Formula & Symmetry & System & Theory & E$_{vac}$ − E$_{F}$ [eV] \\
\hline
Lu2Au2Sn & P4/mbm & (100) surface & r²SCAN & 4.31 \\
Hf3Ti2Sb3 & P63/mcm & (11-20) surface & r²SCAN & 4.29 \\
Cu2CeGe2 & I4/mmm & (105) surface plane & r²SCAN & 3.39 \\
VFe$_{2}$Be & Fm$\bar{3}$m, No. 225 & (331)-oriented surface & r²SCAN & 4.25 \\
Y$_{2}$Rh$_{3}$Ge & R$\bar{3}$m, No. 166 & (01$\bar{1}$5)-oriented surface & r²SCAN & 3.56 \\
Zr$_{6}$ZnTe$_{2}$ & P$\bar{6}$2m, No. 189 & (10$\bar{1}$0)-oriented surface & r²SCAN & 3.56 \\
Nb$_{6}$RuZn & Pm$\bar{3}$, No. 200 & (312)-oriented surface & r²SCAN & 3.86 \\
La$_{3}$PbC & Pm$\bar{3}$m, No. 221 & (211)-oriented surface & r2SCAN+rVV10 & 2.59 \\
Al4Ag8Tb & I4/mmm & (001) surface plane & r²SCAN & 4.00 \\
LaPt$_{3}$As & P4/nmm, No. 129 & (201)-oriented surface & r2SCAN+rVV10 & 4.23 \\
hexagonal Mn3Ge & P63/mmc & (30-31) surface & r²SCAN & 4.26 \\
Tb$_{2}$Zn$_{2}$Ga$_{3}$ & Cmcm, No. 63 & (010)-oriented surface & r²SCAN & 4.42 \\
L11 NiCu & R$\bar{3}$m, No. 166 & (01$\bar{1}$2)-oriented surface & r2SCAN+rVV10 & 4.96 \\
MoCoB$_{2}$ & Pnma, No. 62 & (102)-oriented surface, ISPIN = 1 & r²SCAN & 4.00 \\
NbNi$_{4}$ & I4/m, No. 87 & (310)-oriented surface, ISPIN = 1 & r²SCAN & 4.56 \\
RhBiSb & P2$_{1}$/c, No. 14 & (001)-oriented surface & r²SCAN & 4.46 \\
Co$_{3}$P (tricobalt phosphide) & I$\bar{4}$, No. 82 & (001)-oriented surface & r²SCAN & 4.71 \\
Rh2Ge3 & P63/mmc & (10-10) surface & r²SCAN & 4.63 \\
Pt$_{3}$Tl$_{2}$ & P6$_{3}$/mmc, No. 194 & (10$\bar{1}$0)-oriented surface & r²SCAN & 4.30 \\
MgRuO$_{4}$ & P2/c, No. 13 & (010)-oriented surface & r²SCAN & 6.41 \\
Cu2Sb-type manganese aluminum germanide & P4/nmm, No. 129 & (001)-oriented surface & r²SCAN & 4.65 \\
Zr$_{8}$O$_{3}$N$_{2}$ & C2/m, No. 12 & (101)-oriented surface & r²SCAN & 3.42 \\
Nb$_{3}$Mo$_{2}$Ru & P4/mmm, No. 123 & (203)-oriented surface & r²SCAN & 3.90 \\
Y$_{2}$Co$_{3}$Si & R$\bar{3}$m, No. 166 & (11$\bar{2}$3)-oriented surface & r²SCAN & 3.29 \\